Calculated properties

| Compound | Space group | Case | Theory | Remark | Result |
|---|---|---|---|---|---|
| TiNbN₂ | P4/mmm, #123 | +2.4% biaxial (110) strain at constant perpendicular cell length | DFT (LDA) | doubtful | mean Fermi velocity 7.270 10⁵ m/s |
| CoCuAl | Imma, #74 | - | EAM (force field) | without LO-TO splitting | top optical phonon 371 cm-1 |
| Mn₂SeSO₈ | Amm2, #38 | - | DFT-PBEsol | - | net moment 0.83 μB/atom |
| LaZn₂AlAs | P4/nmm, #129 | lattice parameters set to LaZn₂InAs values | WC | - | density of states within about 0.2 eV of the Fermi level 0.357 states/eV per atom |
| InGaO3 | Cm | +3% uniaxial strain along [010], other dimensions held | DFT-PBEsol | - | mean electron mass 0.17 m_e |
| PtCoGeSi | P2₁/m, #11 | - | AM05 | - | density of states within about 0.2 eV of the Fermi level 0.215 states/eV per atom |
| Ti₂Nb₃VN₆ | P3m1, #156 | - | DFT-PBEsol | - | energy of formation -1.42 eV/atom |
| Sr₂HfSnO₆ | I4/m, #87 | - | DFT-PBEsol | doubtful | hole mass (harmonic mean over directions) 2.215 m_e |